formula  space group  system  functional  remark  energy relative to the solution from a ferromagnetic initial guess [meV per Mn atom]
LaMnGe  Pmmn  90° spiral magnetic order  HSE  doubtful: it includes the strain energy of another functional's geometry  -267.3
Mn2GeCl6  C2/m  AFM ↑↑↓↓  HSE  doubtful: the k-mesh, or the interpolation on it, may be too coarse  -6.986
ThMn2Si2  I4/mmm  collinear up-up-down state  HSEsol  doubtful: it includes the strain energy of another functional's geometry  191.9
TiMn2  Fd-3m  AFM ↑↑↓↓  DFT-LDA  doubtful: it includes the strain energy of another functional's geometry  -2.680
CMn2  C2/m  moments alternating up-down-up-down  WC  doubtful: it includes the strain energy of another functional's geometry  36.50
MnBPb  P21/m  spins up-down-up-down  HSE12s  doubtful: the result may owe much to the strain of another method's geometry  -155.9
MnPd5As  P4/mmm  collinear up-up-down state  SCAN+rVV10  doubtful  73.92
ZrMn6Ge6  P6/mmm  spins 120° order  HISS  doubtful: it includes the strain energy of another functional's geometry  -117.0
MnSb4Se7  C2/m  collinear up-up-down state  HSE  doubtful  -1.901